Simulation summary

Within r2SCAN, the 11 O atoms (those within 4 Å of the defect) at an O vacancy (charge +2; the missing O was bonded to 1 In, 1 Ga and 2 Zn; nearest metals Zn at 2.0 Å, Ga at 2.1 Å, Zn at 2.1 Å, In at 2.9 Å and Zn at 3.1 Å) in amorphous InGaZnO4 of low density (4.75 g/cm³) (remark: not checked against measurements; a learned potential made the glass; without the cell's charged background, about 0.2 eV higher per unit of positive charge) is found to have an average initial-state O 1s BE shift vs. the same atoms in the defect-free cell of 0.17 eV.

Within rev-vdW-DF2//r2SCAN+rVV10, the reaction HCl(g) → Cl(surface) + 1/2 H2(g) on Cl adsorbed on clean NiAl(110), coverage 13.0 nm⁻² (0.92 nm² cell) (remark: r2SCAN+rVV10 missed its lab check; a rebuilt layer, which a real surface needn't reach) is found to have a coverage-averaged reaction energy, 0 → this coverage of -1.02 eV.

The reaction [C4H9O3P]H* + Ru(EtCp)2 → [C4H9O3P]Ru(EtCp)* + EtCpH (Ru(EtCp)2 = bis(ethylcyclopentadienyl)ruthenium) at a full inhibitor layer of butylphosphonic acid (bound by BuPO3H2 → PC4H10O3* + ½ H2; 5.6 per nm²) on bare TiN(100) (1.78 nm² cell, gas at 10 Pa) was studied in transition-state theory on optB88-vdW//r2SCAN+rVV10 (remark: not checked against measurements; from a constrained structure, not a true saddle; its electronic state is in doubt; the final products' energy is unknown; with estimated vibrations), where its log10 of the net rate per site in s⁻¹ at 150 °C, ignoring competing reactions equals -104.3, its log10 of the net rate per site in s⁻¹ at 250 °C, ignoring competing reactions equals -84.5 and its log10 of the net rate per site in s⁻¹ at 350 °C, ignoring competing reactions equals -71.1.

the gas-phase reaction BMe2(nBu) → BHMe2 + C4H8 (C4H8: 1-butene) was studied in ωB97M-V//PBE0-D3(BJ) (remark: not checked against measurements), where its molar enthalpy of reaction, Δ_rH_m, at 298 K equals 129.3 kJ/mol, its reaction Gibbs free energy at 298 K and 1 bar equals 81 kJ/mol, its reaction Gibbs free energy at 500 K and 1 bar equals 46 kJ/mol and its reaction Gibbs free energy at 700 K and 1 bar equals 11 kJ/mol.

A C atom (bonded to 3 H and In; one of 3 alike) of intact adsorbed InMe3 on Ru(0001), with a quarter layer of O in hcp hollows (2×2) (coverage 0.99 per nm²) was studied in r2SCAN ΔSCF on r2SCAN+rVV10 geometries (remark: not checked against measurements; at best metastable, as a reacted form is lower), where its C 1s core-level shift (CLS) referenced to C with 3 H and one In as bonded neighbors in the free TMIn molecule, corrected by adding the work function of the adsorbate-free surface equals -1.60 eV, its initial-state part of the C 1s shift (relative to C bonded to 3 H and In in gaseous InMe3, after adding the adsorbate-free surface's work function) equals 0.88 eV and its final-state (screening) part of the C 1s shift (relative to C bonded to 3 H and In in gaseous InMe3, after adding the adsorbate-free surface's work function) equals -2.48 eV.

Within rev-vdW-DF2//r2SCAN+rVV10, the reaction Si(nPr)(OMe)3 → Si(nPr)(OMe)2* + OMe* (Si(nPr)(OMe)3 = trimethoxy(propyl)silane) on clean (111) surface of platinum (1.07 nm² cell) (remark: not checked against measurements; its electronic state is in doubt) is found to have a ΔE_rxn (separated reactants → adsorbed products) of -0.39 eV.

Within HSE06 on r2SCAN+rVV10 geometries, an unsupported 8-cation-layer (110) slab cleaved from ferroelectric o-HfO2 (Pca21) (polar axis c, with 1 × (O added as a peroxide) on each face per 36 Å² cell) (remark: not checked against measurements) is found to have a surface energy per unit area (mean of both faces, relative to the crystal and free O2 at 0 K) of 1.72 J m⁻², an energy with respect to the bulk monoclinic (P21/c) phase and isolated O2 at 0 K of 562.6 meV per cation, a total energy of the corresponding bulk phase relative to the bulk m-phase (P21/c) of 72.4 meV per cation, a surface peroxide formation energy E_f per extra O atom (bare slab reference, O2 reservoir, negative if favorable) of 0.130 eV, an absolute electrostatic potential energy difference between the vacuum regions on either side of the slab of 1.95 eV and a change in ionization potential relative to the bare film (from the bulk VBM, averaged over both surfaces) of 1.49 eV.

Within ωB97M(2)//PBE0-D3(BJ), the gas-phase reaction P(SiMe3)Cl2 → PCl2 + SiMe3 is found to have a ΔH_diss(298 K) of the bond of 287.3 kJ/mol.

Within CCSD(T)//ωB97X-D3(BJ), dissociative ionization of gas-phase ReO(OH) by electron impact to give Re(OH)⁺ + O + 2e⁻ (remark: not checked against measurements; a large triples correction) is found to have an Eth (thermochemical, 0 K) of 14.46 eV.

polar Pca2₁ ZrO2 containing In on 6.25% of cation sites together with compensating O-site vacancies on 1.56% of O sites ((111) film at +2% biaxial strain, one quasi-random Zr30In2O63 cell) was studied in r2SCAN+rVV10, where its ρ equals 5.927 g/cm3 and its effective IR-active phonon frequency equals 277 cm^-1.

The H_i-F_i complex in CaF2 (calcium fluoride) [Fm-3m] (in its lowest form at each charge) was studied in DD-r2SCAN (remark: not checked against measurements), where its minimum principal component of the elastic dipole tensor for q = 0 (positive = expansive) equals 3.1 eV, its P2 (q = 0), elastic dipole tensor eigenvalue with P1 ≤ P2 ≤ P3 (positive for expansion) equals 6.4 eV and its elastic dipole tensor, max. principal value (q = 0, > 0 for expansion) equals 6.4 eV.

Within RPBE, a single Ni adatom on Al(111) (remark: the same calculation in r2SCAN+rVV10 missed its lab check on metal adatoms) is found to have an adsorption energy relative to the free atom (negative = bound) of -3.658 eV.